DFT results

* Ag2GaAlO4 (No. 164): r²SCAN temperature coefficient of the valence band edge at 300 K (fixed lattice) 0.03 meV/K, shift of the valence band top due to zero-point vibrations in a fixed cell 125 meV, electron–phonon renormalisation of the valence band maximum at 300 K with fixed lattice parameters 124 meV
* MgCdSn2As4 (No. 82): r²SCAN temperature coefficient of the valence band edge at 300 K (fixed lattice) 0.15 meV/K, shift of the valence band top due to zero-point vibrations in a fixed cell 17 meV, electron–phonon renormalisation of the valence band maximum at 300 K with fixed lattice parameters 53 meV
* B20 RuSi: r²SCAN fixed-lattice dE_CBM/dT at 300 K -0.22 meV/K, CBM ZPR (fixed lattice) -58 meV, CBM renormalization at 300 K without thermal expansion -101 meV
* calcite-type AlBO3 (R-3c): r²SCAN temperature coefficient of the valence band edge at 300 K (fixed lattice) 0.24 meV/K, shift of the valence band top due to zero-point vibrations in a fixed cell 402 meV, electron–phonon renormalisation of the valence band maximum at 300 K with fixed lattice parameters 432 meV